According to HSE03, a (10$\bar{1}$0)-oriented Ta$_{3}$Nb$_{3}$Pt$_{2}$ surface (R32, rhombohedral) (10.5 Å thin film) has a density of states within about 0.2 eV of the Fermi level of 0.818 states/eV per atom.

At the TM level, LaAuZn$_{2}$Ge (I4mm, tetragonal) shows a density of states within about 0.2 eV of the Fermi level of 0.415 states/eV per atom.

According to r²SCAN+SOC, LaAg$_{2}$Zn (R$\bar{3}$m, rhombohedral) has a density of states within about 0.2 eV of the Fermi level of 0.697 states/eV per atom and a mean Fermi velocity of 4.872 10⁵ m/s.

At the DFT-PBEsol level, the (110) surface of VNiGa (I4mm) (7.5 Å film) shows a density of states within about 0.2 eV of the Fermi level of 0.964 states/eV per atom.

At the r²SCAN+SOC level, a (11$\bar{2}$0)-oriented SrCa$_{2}$Mg$_{2}$Ga$_{2}$ surface (R$\bar{3}$m, rhombohedral) (4.8 Å thin film) shows a density of states within about 0.2 eV of the Fermi level of 0.739 states/eV per atom.

At the DFT-PBEsol level, a (110)-oriented Ta$_{4}$Al$_{5}$ surface (I4/mmm, tetragonal) (12.5 Å thin film) shows a density of states within about 0.2 eV of the Fermi level of 0.519 states/eV per atom.

According to DFT-PBEsol, IrCu (C2/m) has a density of states within about 0.2 eV of the Fermi level of 1.083 states/eV per atom.

According to DFT-r2SCAN, nickel carbide (P6$_{3}$22, hexagonal) has a density of states within about 0.2 eV of the Fermi level of 0.616 states/eV per atom.

At the DFT-HSE06 level, a (100)-oriented YbFe$_{4}$Ge$_{2}$ surface (P4$_{2}$/mnm, tetragonal) (7.1 Å thin film) shows a density of states within about 0.2 eV of the Fermi level of 0.298 states/eV per atom, a spin polarisation near the Fermi level of 1.39 % and a largest spin moment on one atom of 2.834 μB.

At the HISS level, a (311)-oriented L12 PdCu$_{3}$ surface (Pm$\bar{3}$m, cubic) (5.5 Å thin film) (remark: doubtful) shows a density of states within about 0.2 eV of the Fermi level of 0.211 states/eV per atom.

According to MS1, Hf$_{5}$MnFe$_{4}$ (P4/mmm, tetragonal) has a density of states within about 0.2 eV of the Fermi level of 0.286 states/eV per atom.

According to DFT-PBEsol, a (100)-oriented Ca$_{6}$ZnAl surface (I4/mmm, tetragonal) (7.9 Å thin film) (remark: doubtful) has a density of states within about 0.2 eV of the Fermi level of 1.060 states/eV per atom.

At the DFT-HSE06 level, a (100)-oriented NbWMo$_{3}$ surface (I4mm, tetragonal) (11.1 Å thin film) shows a density of states within about 0.2 eV of the Fermi level of 0.629 states/eV per atom.

According to DFT-PBEsol, a (100)-oriented Ti$_{2}$TaGe$_{2}$ surface (P4/mbm, tetragonal) (10.2 Å thin film) has a density of states within about 0.2 eV of the Fermi level of 0.874 states/eV per atom.

At the DFT-r2SCAN level, a (010)-oriented MnCo$_{2}$ surface (Cmcm, orthorhombic) (12.7 Å thin film) shows a density of states within about 0.2 eV of the Fermi level of 1.012 states/eV per atom, a spin polarisation near the Fermi level of -52.83 % and a largest spin moment on one atom of 3.277 μB.

At the DFT-HSE06 level, the (001) surface of NiSbTe (P213) (9.4 Å film) shows a density of states within about 0.2 eV of the Fermi level of 0.350 states/eV per atom.

According to DFT-HSE06, a (100)-oriented SrIr$_{2}$Ge$_{2}$ surface (I4/mmm, tetragonal) (8.4 Å thin film) has a density of states within about 0.2 eV of the Fermi level of 0.255 states/eV per atom.

According to DFT-r2SCAN, a (100)-oriented CaRuCoSi$_{2}$ surface (I$\bar{4}$m2, tetragonal) (6.0 Å thin film) has a density of states within about 0.2 eV of the Fermi level of 0.710 states/eV per atom.

According to DFT-r2SCAN, a sheet of Zr2VS4Te2 (Cm) (1 layer) has a density of states within about 0.2 eV of the Fermi level of 0.311 states/eV per atom, a spin polarisation near the Fermi level of 65.03 % and a largest spin moment on one atom of 1.510 μB.

According to DFT-PBEsol, the (111) surface of Hf2Ru6C (Fm-3m) (9.1 Å film) has a density of states within about 0.2 eV of the Fermi level of 1.181 states/eV per atom.

At the DFT-HSE06 level, a (11$\bar{2}$0)-oriented CaPdCuZn surface (R3m, rhombohedral) (8.5 Å thin film) shows a density of states within about 0.2 eV of the Fermi level of 0.398 states/eV per atom.

At the optPBE-vdW level, Ni$_{8}$N (Fm$\bar{3}$m, cubic) shows a density of states within about 0.2 eV of the Fermi level of 1.379 states/eV per atom, a spin polarisation near the Fermi level of -39.61 % and a largest spin moment on one atom of 0.590 μB.

According to r²SCAN+rVV10, Fe$_{3}$Al$_{5}$ (P4/mmm, tetragonal) has a density of states within about 0.2 eV of the Fermi level of 0.536 states/eV per atom.

At the vdW-DF2 level, a (100)-oriented VIr$_{5}$ surface (Cmmm, orthorhombic) (7.6 Å thin film) shows a density of states within about 0.2 eV of the Fermi level of 1.138 states/eV per atom.